{"compound": "Ti(CH3CH(CH2)CH3)(CH3)Cl2* + H* → Ti(CH3)Cl2* + CH3CH(CH3)CH3* on the Al-terminated Al3Ti(110) surface", "method": "RPBE//rev-vdW-DF2", "remark": "this method puts whole depositions too far uphill", "ΔE_rxn (species adsorbed separately) [eV]": -0.92}
{"compound": "wurtzite GaN in which Mg replaces 2.08% of the cations and O replaces 2.08% of the anions", "system": "fully relaxed, one Ga47MgN47O SQS, lowest unconstrained polarization switching pathway found for 48 f.u.", "method": "r²SCAN+rVV10", "average volume per cation in the transition-state structure [Å^3]": 23.20, "axial ratio c/a of the saddle-point configuration": 1.640, "calculated bandgap energy (at the transition state) [eV]": 2.16}
{"compound": "Pt2ZrIn", "space_group": "Fm-3m", "system": "relaxed using the r2SCAN functional", "method": "PBEsol + Boltzmann transport with a constant mean free path", "remark": "the same calculation in r2SCAN missed its lab check; the lattice has imaginary phonons at 295 K in one or more functionals", "Hall carrier density at 295 K from the absolute value of the average Hall coefficient [×10²² cm⁻³]": 117, "μ_Hall/ℓ (T = 295 K, MFP ℓ in nm) [cm² V⁻¹ s⁻¹]": 0.0531}
{"compound": "H/Si(111) (1 ML, one H on each top Si)", "system": "O atom (in H2O4Ru; bonded to Ru, and to 2 Si of the surface; one of 2 alike) of reacted RuO4 (split into Ru (on Si), 2 × OH (with H from the slab, on Si) and 2 × O (on Si)), adsorbed at an areal density of 0.87/nm²", "method": "r²SCAN ΔSCF on r²SCAN+rVV10 geometries", "remark": "not checked against measurements; other products may be lower", "O 1s XPS shift due to initial-state effects, relative to Ru-bound O in RuO4 vapor [eV]": -1.54}
{"compound": "4H-carborundum", "space_group": "P63mc", "system": "substitutional aluminum on the carbon site, most stable configuration of each charge state", "method": "r²SCAN", "remark": "the same atoms are lower as another defect; the spin is unsure; not checked against measurements", "trace of the relaxation volume tensor for q = +1, EF at the VBM [Å^3]": 17.3, "ΔV_rel (q = +1, EF = EC) [Å^3]": 17.7, "formation energy shift per percent of tensile biaxial (001) strain, q = +1, at EF = EV [meV/%]": -384, "∂E_form/∂ε for [100] uniaxial loading with free lateral relaxation, tensile strain positive, charge +1, Fermi energy at the VBM [meV/%]": -153}
{"compound": "OH-terminated monoclinic HfO2(-111) (2.3 terminal and 2.3 bridging OH nm⁻²)", "system": "(dimethylamino)trimethylsilane adsorbed, lateral cell area 1.31 nm², under 10 Pa of gas", "method": "transition-state theory on optB88-vdW//r²SCAN+rVV10", "remark": "not checked against measurements", "log10 of the equilibrium fractional coverage by the intact molecule at 250 °C, ignoring reactions": -5.2}
{"compound": "the gas-phase reaction CBr3 → CBr2 + Br", "method": "a collision-limit estimate on ωB97M(2)//PBE0-D3(BJ)", "remark": "not checked against measurements", "log10 of an upper bound on the high-pressure rate constant in s⁻¹ at 200 °C": -8.8, "log10 of an upper bound on the high-pressure rate constant in s⁻¹ at 300 °C": -4.4, "log10 of an upper bound on the high-pressure rate constant in s⁻¹ at 400 °C": -1.4}
{"compound": "gas-phase protolysis Si(CH3)3(N(CH3)2) + HI → SiI(CH3)2(N(CH3)2) + CH4", "method": "ωB97X-D3(BJ)", "length of the first reactant's silicon–carbon bond undergoing reaction [Å]": 1.87, "MBO(Si–C) for the reacting bond in the first reactant": 1.13, "atomic charge of Si in the first reactant from Hirshfeld population analysis [e]": 0.41, "reacting H-I bond distance in reactant 2 [Å]": 1.61, "Mayer bond order of the reacting H-I bond in the second reactant": 0.99}
{"compound": "B3 aluminum monophosphide", "system": "iron in an interstitial position", "method": "HSE06", "remark": "a lower state may be missing; this method missed its lab check on levels", "0–0 transition energy for electron capture starting from charge state +2 [eV]": 1.63, "relaxation energy for electron capture in charge state +2 [eV]": 0.21, "mean phonon energy of the q → q − 1 electron-capture transition with q = +2 [meV]": 45, "lower bound on the Huang–Rhys factor S for electron capture in charge state +2": 4.6, "classical energy barrier to non-radiative electron capture by the defect in charge state +2 [eV]": 2.43, "Eem (radiative e⁻ capture, initial charge +2) [eV]": 1.42}
{"compound": "breaking of the Si–N bond by an aqueous F⁻ ion in a Si(NHSiH3)(OSiH3)(OH)-NHSiH3 cluster representing silicon oxynitride", "system": "associative pathway, 3 additional explicit waters, etchant concentration 1 mol/L", "method": "r²SCAN-D4/SMD//B3LYP-D4", "remark": "this method missed its lab check; the change with temperature is unreliable; ωB97M-V's Si-N barriers are far below those from measured etch rates", "log₁₀(k_TST/s⁻¹) per bond (80 °C, [etchant] = 1 M)": 3.4}
{"compound": "bare Ru(0001)", "system": "N atom (bonded to 2 C and Sn; one of 2 alike) of intact adsorbed Sn(NMe2)4, coverage 0.99 per nm²", "method": "r²SCAN ΔSCF on r²SCAN+rVV10 geometries", "remark": "not checked against measurements; partly dissociated, with a bond stretched by over 18%; at best metastable, as a reacted form is lower", "ΔBE(N 1s) relative to N bound to 2 C and Sn in TDMASn vapor after adding the pre-adsorption work function φ [eV]": -1.07, "initial-state N 1s binding-energy shift vs. N bound to 2 C and Sn in Sn(NMe2)4(g), with the adsorbate-free surface's work function added [eV]": 0.93, "final-state (screening) part of the N 1s shift (relative to N bonded to 2 C and Sn in gaseous Sn(NMe2)4, after adding the adsorbate-free surface's work function) [eV]": -2.00}
{"compound": "a stack of HfO2/nitrided SiO2 on Si(001)", "system": "interface 2, the first interface of SiO2 with HfO2", "method": "TASK", "remark": "one small model of the interface; the same calculation in HSE06 missed its lab check", "EV(a-SiO2) − EV(a-HfO2) [eV]": -0.32, "conduction band minimum of amorphous HfO2 relative to the conduction band minimum of amorphous SiO2 [eV]": -2.86}
{"compound": "gas-phase reaction Sn(iPr)(NMe2)3 → SnH(iPr)(NMe2)2 + MeN=CH2", "method": "ωB97M-V//PBE0-D3(BJ)", "remark": "not checked against measurements", "reaction enthalpy change, ΔH_rxn (298 K) [kJ mol⁻¹]": 101.8, "ΔrG (298 K, 1 bar) [kJ mol⁻¹]": 48, "ΔrG (500 K, 1 bar) [kJ mol⁻¹]": 9, "ΔrG (700 K, 1 bar) [kJ mol⁻¹]": -29}
{"compound": "gaseous ZnMe(NiPr2)⁺", "system": "doublet, cation of: (diisopropylamido)(methyl)zinc", "method": "ωB97X-D3(BJ)", "net Hirshfeld charge on the Zn atom [e]": 0.58, "methyl ligand Hirshfeld charge q(Me) [e]": -0.11, "Hirshfeld charge on the diisopropylamido ligand [e]": 0.52, "Hirshfeld ρs(Zn)": 0.04, "Hirshfeld spin population on CH₃": -0.01, "Hirshfeld spin population on the diisopropylamido ligand": 0.97}
{"compound": "gas-phase dissociative ionization e⁻ + Al(acac) → Al⁺ + acac + 2 e⁻", "system": "acac: acetylacetonato", "method": "PBE0-D3(BJ)//ωB97X-D3(BJ)", "remark": "not checked against measurements", "minimum energy thermochemically required for the reaction at 0 K [eV]": 11.13}
{"compound": "gas-phase negative ion formation via e⁻ + CHFClBr → CFClBr + H⁻", "method": "B2GP-PLYP-D3(BJ)//ωB97X-D3(BJ)", "remark": "not checked against measurements", "minimum energy thermochemically required for the reaction at 0 K [eV]": 3.51}
{"compound": "a free-standing (010) film of 8 cation layers cut from monoclinic (P21/c) ZrO2", "system": "bare", "method": "r²SCAN on r²SCAN+rVV10 geometries", "remark": "not checked against measurements", "surface formation energy (mean of both faces) [J/m2]": 1.41, "ΔE vs. bulk monoclinic (P21/c) [meV per cation]": 294.4, "absolute difference in E_vac between the top and bottom surfaces [eV]": 0.00}
{"compound": "tetragonal (P42/nmc) ZrO2 with Dy on 18.8% of the cation sites and compensating vacancies on 4.69% of the O sites", "system": "stress-free, one quasi-random Zr26Dy6O61 cell", "method": "r²SCAN+rVV10", "remark": "not checked against measurements; nearer to cubic than to tetragonal", "VRH bulk modulus [GPa]": 190, "modulus of rigidity (Hill average) [GPa]": 68}
{"compound": "amorphous InGaZnO4 with one O atom replaced by N", "system": "charge -1, as a nitride ion, with N bonded to Zn at 1.94 Å, Ga at 1.97 Å, In at 2.12 Å, In at 2.26 Å", "method": "r²SCAN", "remark": "a learned potential made the glass", "highest defect-mode frequency in the harmonic, fixed-host approximation [cm⁻¹]": 658, "Bader charge of that N [e]": -1.55}
{"compound": "SiO2 (amorphous)", "system": "one NH3 molecule, at the migration bottleneck of one glass model, inside a ring with 9 Si and 9 O members, centred 1.99 Å from the nearest atom before gas insertion, tightest contact 2.14 Å from guest H to host O", "method": "rev-vdW-DF2 on r²SCAN+rVV10 geometries", "remark": "not checked against measurements; a learned potential made the glass; a lower path may be missing", "permeation activation energy EP (maximum along the most favorable pathway through the glass, measured from the free gas) [eV]": 0.17, "diffusion energy barrier ΔE_diff (top of the easiest pathway through the glass, with the lowest-energy site as zero) [eV]": 0.76}
{"compound": "adsorbate-free α-Al2O3(0001)", "system": "ordered monolayer of the phosphonic acid C6H6F9O3P (R-PO(OH)2 → RPO3H* + H*, R = 1H,1H,2H,2H-perfluorohexyl, H* on a surface anion), molecular coverage 3.41 nm⁻², 2 per periodic cell", "method": "r²SCAN+rVV10 on rev-vdW-DF2 geometries", "remark": "this kind of calculation missed its lab check; such changes were mostly too negative; protons moved, so the layer isn't quite the equation's product; includes a rearrangement of the surface", "work function shift ΔΦ on coating (vacuum-level step, excluding band bending) [eV]": 2.16}
{"compound": "amorphous SiBCN with 8% H (modelled as Si28B24N54C8H10)", "system": "reaction Si-C + HF → Si-F + H-C of one molecule with one Si-C bond, at one 1.77 Å bond picked for a low product, with the attacked Si bonded to 2 N and 1 C, and the leaving C to 1 B and 2 Si at angles of 110° and 117° to the bond, in the product", "method": "r²SCAN+rVV10", "remark": "the glass is a bond-switching model; other bonds change too; the molecule splits at another bond first; the attacked bond doesn't fully break", "separation between the Si under attack and the departing C [Å]": 1.88, "internuclear distance r between the attacked silicon and the fluorine of the attacking molecule [Å]": 1.61, "distance of the transferred hydrogen atom from the molecule's fluorine atom [Å]": 2.73, "distance between the leaving C and the transferred H [Å]": 1.11}
{"compound": "H–Kr pair (neutral atoms, isolated)", "system": "zero of energy at infinitely separated atoms, lowest electronic state obtained", "method": "scalar-relativistic CCSD(T)", "remark": "not checked against measurements", "interatomic potential energy U(r) at r = 0.25 Å [eV]": 468.0, "interatomic potential energy U(r) at r = 0.3 Å [eV]": 314.0, "interatomic potential energy U(r) at r = 0.35 Å [eV]": 223.1, "interatomic potential energy U(r) at r = 0.4 Å [eV]": 165.0, "interatomic potential energy U(r) at r = 0.45 Å [eV]": 125.2, "interatomic potential energy U(r) at r = 0.5 Å [eV]": 96.21}
{"compound": "the gas-phase protolysis MoCp(CO)2(NO) + N2H4 → Mo(NH2NH)(CO)2(NO) + CpH", "method": "transition-state theory with Eckart tunneling on PW6B95-D3(BJ)//ωB97X-D3(BJ)", "remark": "the same calculation in ωB97M-V missed its lab check on rates", "log10 of the high-pressure-limit rate constant (cm³ molecule⁻¹ s⁻¹) at 100 °C": -32.6, "log10 of the high-pressure-limit rate constant (cm³ molecule⁻¹ s⁻¹) at 200 °C": -29.0, "log10 of the high-pressure-limit rate constant (cm³ molecule⁻¹ s⁻¹) at 300 °C": -26.6, "log10 of the high-pressure-limit rate constant (cm³ molecule⁻¹ s⁻¹) at 400 °C": -24.8}
{"compound": "elementary step SiF3I* + * → SiF2I* + F* on CoSi2(111) with Si termination", "method": "harmonic transition-state theory on RPBE//rev-vdW-DF2", "remark": "a lower path, on which other bonds change too, may exist", "log10 of the reverse rate constant in s⁻¹ at 300 °C, per site at unit coverages": -1.1, "log10 of the reactive sticking coefficient at 300 °C": -17.4}
{"compound": "C2H4 adsorbed on the N-precovered Al-terminated θ-CuAl2(001) surface (10.9 N atoms/nm²)", "system": "slab cell with a surface area of 1.46 nm²", "method": "rev-vdW-DF2", "remark": "this method missed its lab check on clean surfaces; the surface itself rearranges; may include a further rebuilding of the surface", "adsorption energy (negative values indicate binding) [eV]": -0.36, "change in adsorbate binding energy from the clean surface (positive = weakened, negative = strengthened) [eV]": 0.82}
{"compound": "elementary step SiFCH3* + * → SiCH3* + F* on W(110)", "method": "harmonic transition-state theory on r²SCAN+rVV10//rev-vdW-DF2", "remark": "the same calculation in rev-vdW-DF2 missed its lab check on barriers", "log10 kf(200 °C) in s⁻¹": 11.8, "log10 kf(300 °C) in s⁻¹": 12.0, "log10 kf(400 °C) in s⁻¹": 12.1, "log10 of the reverse rate constant in s⁻¹ at 300 °C, per site at unit coverages": 6.3}
{"compound": "SiMe4 adsorbed on a free monolayer of MoS2", "system": "coverage 0.72 per nm², intact", "method": "r²SCAN+rVV10", "shortest adsorbate-surface H(ads)···S(surf) contact (non-bonded) [Å]": 2.99}
{"compound": "a-Si2N2O (1.7 NH2 nm⁻², 3.4 OH nm⁻², 3.4 NH nm⁻²)", "system": "etch step (*NH)2(*O)Si(OH) + HF(g) + HF(g) → (*NH)2(*O)SiF + HF(g) + H2O(g) (HF replacing OH, with a second HF as the proton's relay), attack on the 1.62 Å bond of the Si with pre-reaction bonds to O (1.62, 1.66 Å) and N (1.70, 1.73 Å), in a cell of 1.18 nm²", "method": "r²SCAN+rVV10", "remark": "one patch of a glass that a learned potential made; one site of one small amorphous model; the saddle covers only a later part of the step; the surface is metastable, as it has a lower form; so low a frequency is only rough", "lower-bound value of the transition structure's imaginary frequency [cm⁻¹]": 136}
{"compound": "non-crystalline In–Ga–Zn oxide with [In]:[Ga]:[Zn] = 1:2:1", "system": "O atom (bonded to 1 In and 2 Ga; 2.48 Å from the defect) at an O vacancy holding one H (charge -1; as H on metal; the missing O was bonded to 1 In, 1 Ga and 1 Zn; nearest metals Ga at 1.7 Å, In at 2.1 Å, Zn at 2.5 Å, Ga at 2.9 Å and Ga at 3.1 Å)", "method": "HSE06 on r²SCAN geometries", "remark": "such values missed their lab check; a learned potential made the glass; it may ionize in a larger cell; metals trap two of the electrons, and in HSE06 such forms are almost never as stable as charge +1", "nuclear quadrupole coupling constant C_Q of ¹⁷O [MHz]": 5.36}
{"compound": "e + Sn(OH) → Sn+ + OH- + e (ion-pair production, gas phase)", "method": "CCSD(T)//ωB97X-D3(BJ)", "remark": "not checked against measurements", "minimum energy thermochemically required for the reaction at 0 K [eV]": 9.07}
{"compound": "amorphous In-Ga oxide (In:Ga = 3:1)", "system": "O atom (bonded to 4 In at 2.15 to 2.31 Å), defect-free, quenched sample 3", "method": "r²SCAN with semicore states", "remark": "such values missed their lab check; a learned potential made the glass", "nuclear quadrupole coupling constant C_Q of ¹⁷O [MHz]": 2.25}